1. ZnMoO₄ (space group I4̄, no. 82): r2SCAN meta-GGA mass per unit volume 2.50 g cm⁻³, E_hull (compound itself excluded from the hull) 43 meV atom⁻¹, cohesive energy E_c 5.02 eV per atom; vs expt.: ZnMoO4 (P-1): density = 4.34 g/cm³
2. Sr3SnI2 (space group C2/c): phonons at Γ and the response to a field (r2SCAN+rVV10) DC dielectric constant specified in the AMSET settings 14.7, effective polar optical phonon energy ħω_po 16 meV
3. Hf5O2N5 (space group C2/m): isotropic Eliashberg theory in r2SCAN superconducting T_c within the isotropic approximation to Eliashberg theory 0.3 K
4. CsDyBi₂Se₅ (space group Pnma, no. 62), temperature: 300: r2SCAN+rVV10 Γ_4ph/Γ_total of heat-carrying phonons at 300 K (r2SCAN, BTE) 9.0 %, cutoff MFP giving half of the total lattice thermal conductivity at 300 K by the BTE with the r2SCAN meta-GGA 15.1 nm
5. ZnGaON (space group R3m, no. 160): HSE06 with spin-orbit coupling where it matters, over all directions electron effective mass 0.22 m_e
6. BiSb₃O₆ (space group P2₁, no. 4): r2SCAN+rVV10 V/N 16.5 Å3/atom
7. KMnFeO4 (space group P21/m), temperature: 300: Boltzmann equation in r2SCAN+U (remark: without scattering by spins) κ_l,avg (300 K, phonon BTE, r2SCAN+U) 8.14 W/mK, r2SCAN+U phonon thermal conductivity at 300 K in the direction of poorest heat conduction 3.10 W/mK, lattice thermal conductivity anisotropy κ_max/κ_min at 300 K (r2SCAN+U) 3.8
8. β1-NiZn (space group P4/mmm, no. 123): r2SCAN meta-GGA current spin polarization (I_maj − I_min)/(I_maj + I_min) 0.00 %, smallest principal plasma frequency 5.52 eV, maximum plasma frequency over all directions 8.07 eV, bulk resistivity times mean free path, ρ_0λ 9.8 10⁻¹⁶ Ω m², resistivity times electron mean free path along the axis where the product is smallest 6.3 10⁻¹⁶ Ω m², resistivity scaling figure of merit ρ_0 × λ (worst axis) 13.6 10⁻¹⁶ Ω m²
9. MgTe3 (space group Cmcm): HSEsol V/N 31.6 Å3/atom
10. Cu₁₁Zn₃GeS₁₅ (space group Cm, no. 8): r2SCAN meta-GGA mass per unit volume 4.48 g cm⁻³, E_hull (compound itself excluded from the hull) 23 meV atom⁻¹, cohesive energy E_c 3.63 eV per atom, N(E_F) 0.56 per eV per atom
11. Mn₇Ni₄Al₅ (space group P4̄3m, no. 215): r2SCAN meta-GGA maximum local magnetic moment 3.62 μ_B, magnetization 0.15 T, abs(P(E_F)) 5 %, min(E_non-FM) − E_FM -141 meV per magnetic atom
12. Cs₂Rb₄O (space group I4/mmm, no. 139): r2SCAN meta-GGA spectral width of the transparent region above the lowest plasmon frequency 2.70 eV, photon-energy span of the hyperbolic band 0.00 eV, CIELAB chroma C*_ab 34, L* colour parameter 64, red–green coordinate a* 6, color coordinate b* 34
13. ZnWN2 (space group P3m1), temperature: 300: r2SCAN meta-GGA (remark: without scattering by electrons) κ_L along the highest-κ direction at 300 K (r2SCAN, BTE) 25.44 W/mK, isotopically pure average lattice thermal conductivity at 300 K (r2SCAN, BTE) 21.12 W/mK, r2SCAN phonon thermal conductivity in the a direction at 300 K from Boltzmann transport theory 25.44 W/mK, κ_lat,b (300 K, BTE, r2SCAN) 25.44 W/mK, c-axis lattice thermal conductivity at 300 K from the Boltzmann transport equation with r2SCAN 9.77 W/mK
14. NdZn2Ga2 (space group I4/mmm): r2SCAN meta-GGA (remark: 4f levels left out) calculated E_gap 0.00 eV
15. LiHf₂Co₂CuSn₂ (space group R3m, no. 160), temperature: 300, bands: hse06, carriers: holes, doping: 19: phonons at Γ and the response to a field (r2SCAN) DC dielectric constant specified in the AMSET settings 42.8, effective polar optical phonon energy ħω_po 26 meV
16. ZrPd5Si (space group P4/mmm): r2SCAN, from the Fermi surface average plasma frequency 2.93 eV
17. ZrF₂ (space group P1̄, no. 2): r2SCAN meta-GGA mass per unit volume 5.19 g cm⁻³, E_hull (compound itself excluded from the hull) 112 meV atom⁻¹, cohesive energy E_c 5.74 eV per atom
18. V₂Mo₂O₁₁ (space group P1, no. 1): an optimally tuned hybrid with spin-orbit coupling calculated E_gap 2.72 eV
19. Pb4Al6O12Te (space group I-43m), temperature: 300: HSE06 hybrid DFT HSE06 lattice thermal conductivity κ_lat in the c direction at 300 K from the phonon Boltzmann equation 1.38 W/mK
20. Ni₃PdSi₄ (space group P2₁/m, no. 11): r2SCAN meta-GGA mass per unit volume 6.48 g cm⁻³, E_hull (compound itself excluded from the hull) 32 meV atom⁻¹, cohesive energy E_c 5.05 eV per atom, N(E_F) 0.27 per eV per atom
21. Lu₄Ga₂O₉ (space group P2₁/c, no. 14), wavelength: 213, thickness: 1200, diameter: 40, bias: 3, gap: HSE06, bands: semilocal: AMSET (on r2SCAN's bands) μ_e in the photodiode 51.6 cm²/Vs, photodiode hole mobility μ_h 3.2 cm²/Vs
22. HgGa2O4 (space group Pnma), (210) surface: r2SCAN meta-GGA specific surface energy 0.98 J/m^2
23. Ba₂AlNbO₆ (space group Fm3̄m, no. 225): r2SCAN meta-GGA V/N 12.7 Å3/atom
24. NiCoO₂ (space group R3̄m, no. 166): r2SCAN+U maximum local magnetic moment 2.59 μ_B, magnetization 0.31 T, min(E_non-FM) − E_FM -86 meV per magnetic atom
25. MgGa₃GeN₅(111) (space group C222₁, no. 20): r2SCAN meta-GGA (remark: may be polar) specific surface energy 2.24 J/m^2
26. FeWN₂ (space group P6₃/mmc, no. 194): r2SCAN meta-GGA K_0 296 GPa
27. LuAgP₂S₆ (space group P3̄1c, no. 163): HSE06+D3 calculated E_gap 3.27 eV
28. ScGa₂Al₃O₉ (space group P6₃cm, no. 185), temperature: 300: Boltzmann equation in PET-MAD, on a structure that the potential relaxed and DFT didn't direction-averaged lattice thermal conductivity at 300 K from the phonon BTE with a machine-learning interatomic potential 8.02 W/mK, phonon thermal conductivity in the direction of highest conductivity at 300 K from Boltzmann transport calculations with an ML potential 9.28 W/mK, lattice contribution to the thermal conductivity at 300 K, minimized over direction (Boltzmann equation, ML interatomic potential) 7.40 W/mK, κ_ph anisotropy ratio (max/min, 300 K, MLFF + BTE) 1.25, Tr(κ_L)/3 of the isotope-pure crystal at 300 K from the phonon Boltzmann equation with an ML interatomic potential 8.36 W/mK, mean relative phonon linewidth at 300 K (BTE, machine-learning potential) 2.03 %
29. Ag₂CdSnO₄ (space group C2/m, no. 12), carriers: holes, per-atom: 0.1: r2SCAN meta-GGA r2SCAN-calculated critical temperature for superconductivity at a hole doping level of 0.1 per atom 0.0 K, anisotropic T_c at a doping of 0.1 holes per atom (r2SCAN) 0.0 K, λ (r2SCAN, 0.1 holes/atom) 0.27, Allen–Dynes log-average phonon frequency (0.1 holes/atom, r2SCAN) 18.1 meV
30. YTh₃C₂As₂ (space group R3̄m, no. 166): DFT (PBEsol) total magnetic moment per atom 0.00 Bohr magnetons per atom
31. Ta₃Mo₄Re₂Fe(102) (space group P4/mmm, no. 123): r2SCAN meta-GGA work function Φ 4.08 eV
32. Ba₃Pd₂S (space group Cmmm, no. 65): r2SCAN meta-GGA V/N 32.3 Å3/atom